Simulation summary

TASK predicts that interstitial H near the interface of SiO2 on GaN(1-100) (3.3 Å into the amorphous SiO2 from interface 1, bonded to 1 O at charge +1, bonded to 1 Si at charge -1) (remark: one site in one model; its depth differs with its charge; the same calculation in HSE06 missed its lab check) has a +1/-1 CTL relative to the GaN VBM of 2.62 eV.